Computed values

crystal & symmetry & case & method & remark & result \\
\hline
Nb$_{4}$TaBaKO$_{9}$ & P4mm & (0 0 1) face, slab: large & DFT (r2SCAN) & - & r²SCAN adsorption energy of S -1.34 eV; E$_{ads}$(H) − E$_{ads}$(S) (r2SCAN) 1.09 eV \\
Au$_{3}$Y$_{3}$Li$_{2}$ & P6$_{3}$/mcm & - & DFT (r2SCAN) & −3.60 eV and −3.47 eV on other faces & r²SCAN adsorption energy of S -2.56 eV \\
Cu$_{15}$O$_{8}$ & R-3m & (0001) face, slab: large & DFT (r2SCAN) & - & r²SCAN adsorption energy of S -0.57 eV \\
Ag$_{3}$Sb & Pmmn & (0 0 1) face, slab: large & DFT (r2SCAN) & - & r²SCAN adsorption energy of S -0.26 eV \\
Sn$_{4}$Cu$_{5}$Ni$_{2}$Sb$_{4}$ & P-3m1 & (11-20) face, slab: large & DFT (r2SCAN) & - & r²SCAN adsorption energy of S -1.17 eV \\
NiAu2O2 & R-3m & (100) surface, slab: large & DFT (r2SCAN) & - & r²SCAN adsorption energy of S -0.03 eV \\